Simulation summary

- a-InGaZnO4 obtained at a quenching rate of 270 K ps⁻¹, O atom (neighbours Ga at 1.83 Å (which has 5 O), Ga at 1.89 Å (5 O), In at 2.13 Å (5 O)), defect-free, quenched sample 5, rearranged to a lower form, 1 eV broadening, energy scale calibrated to ZnO's measured peak: r2SCAN with a full core hole (remark: such values missed their lab check; a learned potential made the glass) oxygen K-edge photoabsorption onset (defined by σ reaching 0.25 Mb) 532.34 eV, E_centroid (O K-edge XAS, 528–548 eV) 539.21 eV, location of the 1st of 2 maxima in the O K-edge absorption cross-section 534.6 eV, E_peak (O K-edge XAS, 2nd of 2 peaks) 539.2 eV
- α-cristobalite SiO2(101) with 4.9 Si-H sites per nm², O atom (in C2H5O2; bonded to C, and to Si of the surface) of reacted acetic acid (turned into C2H5O2 (with H from the slab, on Si)), coverage 0.61 per nm²: r2SCAN ΔSCF on r2SCAN+rVV10 geometries (remark: not checked against measurements; other products may be lower) ΔBE(O 1s) vs. O bonded to C in AcOH(g) -0.59 eV, O 1s BE shift, initial-state part (reference: O bonded to C in gas-phase AcOH) 0.56 eV, final-state relaxation contribution to the O 1s chemical shift from oxygen bonded to carbon in the free AcOH molecule -1.15 eV
- AlSb (F-43m), Te_Sb at the Sb core of the 30° Shockley partial dislocation, Burgers vector 1/6⟨112⟩, line along ⟨110⟩, glide plane (111), core structure: glide set, with its core atoms paired along the line, one defect per 17.5 Å of line: HSE06 on r2SCAN geometries (remark: not checked against measurements; includes the potential of a charged line, which depends on the cell) charge transition level ε(+1/-1) at the dislocation core, relative to the bulk VBM 0.45 eV
- intermediate IM2 in the attack of H2SO4 on Zr(OH)3-OZr(OH)3 (a molecular model of ZrO2) leading to Zr–O cleavage in water, 3 further explicit waters, etchant at 1 mol/L, its parts already together, a path on which the metal first binds the new group; at this point: with the bond whole and a new group other than water on the metal: ωB97M-V/SMD//B3LYP-D4 Wiberg index of the scissile Zr–O bond to the leaving group 0.49, IAO-derived partial atomic charge on the O being displaced -0.82 e
- a-InGaZnO (In:Ga:Zn = 2:1:3), O atom (bonded to 1 In, 1 Ga and 2 Zn; to 1 Ga and 2 Zn without the defect; 2.64 Å from the defect) at two interstitial H from a split H2 (charge 0; as one H on metal and a hydroxyl; the metals nearest to either H are Zn at 1.7 Å, Zn at 1.8 Å, Zn at 2.2 Å, In at 2.6 Å and In at 2.8 Å): DFT (r2SCAN) (remark: not checked against measurements; a learned potential made the glass; with the core hole its sign may differ) O 1s binding energy shift in the initial-state approximation, relative to the O mean in the pristine film -0.01 eV, change in the atom's initial-state O 1s binding energy on introducing the defect -0.18 eV
- polar orthorhombic HfO2 (space group Pca2_1) with 6.25% of the cations replaced by Ba and 12.5% by Nb, stress-free, one quasi-random Hf26Nb4Ba2O64 cell, single domain, axis 1 the long one and 3 along the polarization as counted from fluorite: DFT (LDA) (remark: not checked against measurements) 33 component of the piezoelectric stress tensor e -1.41 C/m2, 31 component of the piezoelectric stress tensor e -1.71 C/m2, 32 component of the piezoelectric stress tensor e -1.88 C/m2, 15 component of the piezoelectric stress tensor e -0.25 C/m2, 24 component of the piezoelectric stress tensor e 0.64 C/m2
- t-Hf0.5Zr0.5O2 (space group P42/nmc) co-doped with 12.5% La and 6.25% Ti on cation sites plus 3.12% compensating V_O per O site, stress-free, one quasi-random Hf13Zr13La4Ti2O62 cell: DFT (LDA) (remark: the same calculation in r2SCAN+rVV10 missed its lab check; the tetragonal cell is distorted, and is tetragonal only on average) average low-frequency dielectric constant at constant strain 29.1, lowest principal static dielectric constant at constant strain 25.1, intermediate principal static κ at fixed strain 27.9, largest principal static dielectric constant at fixed strain 34.3
- Mg-substituted GaP (F-43m, 1.56% Mg occupancy on the Ga site, 3.9×10²⁰ cm⁻³), periodic array of neutral dopants, at the undoped r2SCAN lattice, no spin-orbit coupling: LAK on r2SCAN geometries (remark: the same calculation in HSE06 missed its lab check) calculated carrier-induced bandgap shift at matched hole density (undoped host, uniform neutralising background) 0.011 eV, optical effective mass m*_opt of the dopant-free host with as many holes and a uniform neutralizing background 0.474 mₑ, ħω_p (unscreened, undoped host with jellium background, equal hole density) 1.06 eV
- O interstitial in amorphous In-Ga-Zn-O (In:Ga:Zn = 2:1:1), mean over sites: HSE06 (relaxed in HSE06) + transition-state theory with r2SCAN prefactors (remark: a learned potential made the glass; not checked against measurements; it may sooner change its charge at most sites; a lower hop is often missed) log10 of the O-O bond-switching rate per second to another O pair over the lowest barrier, charge 0, T = 100 °C -5.9, log10 of the O-O bond-switching rate per second to another O pair over the lowest barrier, charge 0, T = 250 °C -0.4, log10 of the O-O bond-switching rate per second to another O pair over the lowest barrier, charge 0, T = 400 °C 2.6
- a-InGaZnO (In:Ga:Zn = 5:1:6), In atom (with a share of the trapped electrons; neighbours O at 2.16, 2.18 and 2.21 Å; nearest metal Zn at 3.06 Å; 2.33 Å from the defect) at an O vacancy holding two H (charge 0; as one H on metal and a hydroxyl; the missing O was bonded to 2 In and 1 Ga; nearest metals Ga at 1.9 Å, In at 2.3 Å, In at 2.5 Å, Zn at 3.2 Å and Zn at 3.8 Å): HSE06 ΔSCF on r2SCAN geometries (remark: not checked against measurements; a learned potential made the glass; it may ionize in a larger cell) In 3d core-level binding energy shift relative to the In average in the defect-free film -1.14 eV
- a-InGaZnO (In:Ga:Zn = 1:3:6), O atom (neighbours Zn at 1.98 Å (which has 4 O), Zn at 1.99 Å (4 O), Zn at 2.01 Å (4 O), In at 2.18 Å (3 O); 1.54 Å from the defect) at an O vacancy (charge 0; the missing O was bonded to 1 In, 1 Ga and 2 Zn; nearest metals In at 1.6 Å, Ga at 1.9 Å, Zn at 2.1 Å, Zn at 2.1 Å and Zn at 3.5 Å): HSE06 on r2SCAN geometries (remark: such values missed their lab check; a learned potential made the glass; the sign means little, as η is near 1) ¹⁷O NMR quadrupolar coupling parameter C_Q 1.84 MHz, quadrupolar asymmetry parameter ηQ 0.98
- H interstitial adjacent to the In-terminated InP(001)/HfO2 interface, 6.2 Å into the InP from interface 2, the lower cation-terminated (001) face of InP against HfO2, bonded to 1 P at charge +1, bonded to 1 In at charge -1: TASK (remark: one site in one model; a metastable level in HSE06; its depth differs with its charge; the same calculation in HSE06 missed its lab check) Et − Ev (+1/0), InP 1.62 eV, Et − Ev (0/-1), InP 0.74 eV